DFT results

An H atom (neighbours Ga at 1.67 Å (which has 3 O), In at 1.99 Å (4 O); nearest O at 2.66 and 2.67 Å) at an O vacancy holding one H (charge +1; as H on metal; the missing O was bonded to 2 In and 1 Ga; nearest metals Ga at 1.9 Å, In at 2.1 Å, In at 2.5 Å, Ga at 3.3 Å and In at 3.7 Å) in low-density amorphous InGaZnO4 (4.75 g/cm³) was studied in HSE06 on r²SCAN geometries (remark: such values missed their lab check, which had only other elements; a learned potential made the glass), where its ²H C_Q equals 0.063 MHz and its quadrupole asymmetry parameter η equals 0.38.